Within detailed balance with unit sticking on rev-vdW-DF2, AlCpCl2 adsorbed on Al/Cu-terminated η2-CuAl(001) (axes b < c < a) (remark: this method missed its lab check on binding energies) is found to have a log₁₀ of the desorption rate coefficient in s⁻¹ at 200 °C of -6.1, a log₁₀ of the desorption rate coefficient in s⁻¹ at 300 °C of -2.1 and a log₁₀ of the desorption rate coefficient in s⁻¹ at 400 °C of 0.8.
SiH3Br adsorbed on the Si-terminated HfSi(210) surface (b < c < a) was studied in detailed balance with unit sticking on RPBE//rev-vdW-DF2 (remark: the same calculation in rev-vdW-DF2 missed its lab check on binding energies; some starts fell apart, so it may be short-lived), where its log₁₀ of the desorption rate coefficient in s⁻¹ at 200 °C equals 8.2, its log₁₀ of the desorption rate coefficient in s⁻¹ at 300 °C equals 9.7 and its log₁₀ of the desorption rate coefficient in s⁻¹ at 400 °C equals 10.7.
Within detailed balance with unit sticking on optB88-vdW//rev-vdW-DF2, AlCl2I on the Al-terminated (10-11) surface of Ni2Al3 (remark: the same calculation in rev-vdW-DF2 missed its lab check on binding energies) is found to have a log₁₀ of the desorption rate coefficient in s⁻¹ at 200 °C of -12.0, a log₁₀ of the desorption rate coefficient in s⁻¹ at 300 °C of -7.0 and a log₁₀ of the desorption rate coefficient in s⁻¹ at 400 °C of -3.5.
Within detailed balance with unit sticking on RPBE//rev-vdW-DF2, AlH2F adsorbed on Al-terminated NiAl(100) (remark: the same calculation in rev-vdW-DF2 missed its lab check on binding energies) is found to have a log₁₀ of the desorption rate coefficient in s⁻¹ at 200 °C of -5.7, a log₁₀ of the desorption rate coefficient in s⁻¹ at 300 °C of -1.8 and a log₁₀ of the desorption rate coefficient in s⁻¹ at 400 °C of 0.9.